Computed values

Ga(iPr)3 adsorbed on bare Cu(111), molecular adsorbate, areal density 0.67 nm⁻² by r²SCAN+rVV10 (remark: at best metastable, as a reacted form is lower in r2SCAN+rVV10) -> shortest interfacial Ga-Cu bond, adsorbate Ga to substrate Cu 2.69 Å, largest Δd(Ga-C) on adsorption 0.087 Å, largest Δd(C-H) on adsorption 0.030 Å, largest C-C bond length change upon adsorption -0.016 Å